Computed values

Within DFT-PBEsol, the (0001) surface of SnO2 (P3221) (8.4 Å film) is found to have a VBM depth below vacuum of 7.43 eV. In the lab, SnO2 (P42/mnm) shows an ionisation energy of 7.9 eV.
The (110) surface of cubic NbNiSi (F-43m, #216) (5.9 Å slab) was studied in DFT-PBE (remark: doubtful: it includes the strain energy of another functional's geometry), where its γ<sub>surf</sub> equals 1.81 J m-2.